crystal; system; theory; remark; bond dissociation enthalpy at 298 K [kJ/mol]
the gas-phase reaction Sn(allyl)Me3 → SnMe3 + allyl; -; r²SCAN-D4//PBE0-D3(BJ); not checked against measurements; 196.9
the gas-phase reaction Sn(acnac)2 → Sn(acnac) + acnac; acnac: 4-methylamino-3-penten-2-onato; CCSD(T)//PBE0-D3(BJ); not checked against measurements; 328.8
gas-phase reaction ZnH(NH2) → ZnH + NH2; -; r²SCAN-D4//PBE0-D3(BJ); not checked against measurements; 340.3
gas-phase reaction Te(nPr)2 → Te(nPr) + nPr; -; CCSD(T)//PBE0-D3(BJ); -; 222.4